| crystal | space group | case | theory | remark | result |
|---|---|---|---|---|---|
| trigonal Al2Au2BaMg(11-20) surface | P-3m1, No. 164 | film thickness 6.7 Å | r2SCAN | - | density of states within about 0.2 eV of the Fermi energy 0.648 states/eV per atom |
| cubic CuGaHfPd | F-43m, No. 216 | - | PBEsol | - | density of states within about 0.2 eV of the Fermi energy 0.359 states/eV per atom; ⟨vF⟩ 5.158 10⁵ m/s; Hill shear modulus 23.12 GPa; E_VRH 66.18 GPa; single-crystal elastic constant C11 169.5 GPa; single-crystal elastic constant C12 156.9 GPa |
| hexagonal NbNi3(0001) surface | P63/mmc, No. 194 | film thickness 6.4 Å | PBEsol | - | density of states within about 0.2 eV of the Fermi energy 0.744 states/eV per atom |
| tetragonal CoMnS2 | P-4m2, No. 115 | nanosheet, 1 layer thick | TM | - | density of states within about 0.2 eV of the Fermi energy 0.661 states/eV per atom |
| tetra-auricupride (AuCu) | - | (101) surface plane, film thickness 19.9 Å | WC | - | density of states within about 0.2 eV of the Fermi energy 0.281 states/eV per atom |
| TiPdNiAu | I-4m2 | (100) surface, 11.5 Å film | r2SCAN | - | density of states within about 0.2 eV of the Fermi energy 0.643 states/eV per atom |
| rhombohedral PSr2(11-20) surface | R-3m, No. 166 | film thickness 6.7 Å | PBEsol | - | density of states within about 0.2 eV of the Fermi energy 0.651 states/eV per atom |
| TiV5 | - | (110) film, about 14 Å thick ({211} on the underlying cubic axes) | LDA | - | density of states within about 0.2 eV of the Fermi energy 1.496 states/eV per atom |
| tetragonal GaMg4Sn(101) surface | P4/mmm, No. 123 | film thickness 11.4 Å | HSE06 | doubtful | density of states within about 0.2 eV of the Fermi energy 0.421 states/eV per atom |
| tetragonal ordered Ta0.5Nb0.5Mo | P4/mmm, No. 123 | - | r2SCAN+SOC | - | density of states within about 0.2 eV of the Fermi energy 0.590 states/eV per atom; ⟨vF⟩ 7.295 10⁵ m/s |
| V | - | (111) thin film, ~8 Å thick, outermost V replaced by W | PBEsol | - | density of states within about 0.2 eV of the Fermi energy 1.070 states/eV per atom |
| Rh3Ru | - | (100) thin film, ~8 Å thick, outermost Ru replaced by Co | r2SCAN | - | density of states within about 0.2 eV of the Fermi energy 1.351 states/eV per atom; spin polarization near EF -8.50 %; maximum spin magnetic moment on a single atom 2.248 μ_B |
| hexagonal AlNbNi2 | P63/mmc, No. 194 | - | v2-sregTM | - | density of states within about 0.2 eV of the Fermi energy 0.598 states/eV per atom |
| tetragonal CuHfPdPt(100) surface | I-4m2, No. 119 | film thickness 9.9 Å | SOGGA | - | density of states within about 0.2 eV of the Fermi energy 0.679 states/eV per atom |
| SrPdZnGe2 | I-4m2 | (100) surface, 8.5 Å film | HSE06 | doubtful | density of states within about 0.2 eV of the Fermi energy 0.324 states/eV per atom |
| NbMo8 | I4/mmm | (110) surface, 20.0 Å film | r2SCAN | - | density of states within about 0.2 eV of the Fermi energy 0.644 states/eV per atom |
| tetragonal CaCuSn | P4/nmm, No. 129 | - | r2SCAN+D3(BJ)-ATM | - | density of states within about 0.2 eV of the Fermi energy 0.457 states/eV per atom |
| tetragonal Nb2Ti3(001) surface | I4/mmm, No. 139 | film thickness 21.8 Å | WC | - | density of states within about 0.2 eV of the Fermi energy 1.748 states/eV per atom |
| tetragonal ordered ScAs0.5Sb0.5 | P4/mmm, No. 123 | - | HSE06 | - | density of states within about 0.2 eV of the Fermi energy 0.085 states/eV per atom |
| hexagonal HfNiP(11-20) surface | P63/mmc, No. 194 | film thickness 3.7 Å | r2SCAN | - | density of states within about 0.2 eV of the Fermi energy 0.729 states/eV per atom |
| hexagonal CoIrNb | P63/mmc, No. 194 | - | LDA | - | density of states within about 0.2 eV of the Fermi energy 0.800 states/eV per atom; Hill shear modulus 131.6 GPa; E_VRH 346.3 GPa; single-crystal elastic constant C11 520.7 GPa; single-crystal elastic constant C12 260.4 GPa; single-crystal elastic constant C13 172.3 GPa |
| tetragonal AsBaSc(101) surface | P4/nmm, No. 129 | film thickness 4.0 Å | r2SCAN+SOC | - | density of states within about 0.2 eV of the Fermi energy 1.565 states/eV per atom |
| Rh4NiZn | C2/m | (010) surface, 7.9 Å film | r2SCAN+rVV10 | - | density of states within about 0.2 eV of the Fermi energy 1.537 states/eV per atom |
| rhombohedral CoNi2Zn | R-3m, No. 166 | - | PBEsol | - | density of states within about 0.2 eV of the Fermi energy 1.055 states/eV per atom; ⟨vF⟩ 2.971 10⁵ m/s; spin polarization near EF -55.94 %; Hill shear modulus 84.09 GPa; E_VRH 221.0 GPa; single-crystal elastic constant C11 339.5 GPa |
| tetragonal CoSiTa4(101) surface | P4/mcc, No. 124 | film thickness 3.9 Å | HSE06 | - | density of states within about 0.2 eV of the Fermi energy 0.674 states/eV per atom |
| AuCaGa2Pd | - | (100) thin film, thickness t ≈ 8 Å (ordered-cell indices), Cd substitution at the outermost Au sites | PBEsol | - | density of states within about 0.2 eV of the Fermi energy 0.565 states/eV per atom |
| Ir3Rh | - | (111) thin film, ~9 Å thick, outermost Rh replaced by Fe | r2SCAN | doubtful | density of states within about 0.2 eV of the Fermi energy 1.128 states/eV per atom |
| trigonal Hf3N4Sc2(10-11) surface | P-3m1, No. 164 | film thickness 8.1 Å | r2SCAN | - | density of states within about 0.2 eV of the Fermi energy 0.395 states/eV per atom |
| tetragonal Ag3Pt(100) surface | I4/mmm, No. 139 | film thickness 4.0 Å | WC | - | density of states within about 0.2 eV of the Fermi energy 0.436 states/eV per atom |
| Y4IrAg3 | P4/mmm | - | MVS | - | density of states within about 0.2 eV of the Fermi energy 0.813 states/eV per atom |
| Ge2Ru3Ta | - | (101) thin film, approximately 11 Å thick, indexed in the unit cell of the ordered structure | HSE06 | - | density of states within about 0.2 eV of the Fermi energy 0.334 states/eV per atom |
| NbSn3S8 | P2/m | sheet, 2 layers | r2SCAN | doubtful: the cells may differ in a second way, such as a distortion that only some of them made, so their differences needn't come from the stated change | density of states within about 0.2 eV of the Fermi energy 0.172 states/eV per atom |